Computed values

[r2SCAN+rVV10] clean (111) surface of rhodium, surface Rh atom (bonded to 9 Rh, and to C and Mo of the adsorbate; 0.2 Å above the adsorbate-free surface's top heavy atom; one of 4 alike) beside reacted Mo(CO)6 (split into C4MoO4 (on Rh) and 2 × CO (on Rh)), at a coverage of 1.01/nm² (remark: other products may be lower): shortest Rh-Rh bond distance = 2.66 angstrom, longest Rh–Rh bond length = 2.81 angstrom, distance from surface Rh to the bonded C atom of the adsorbate = 2.09 angstrom, distance from surface Rh to the bonded Mo atom of the adsorbate = 3.13 angstrom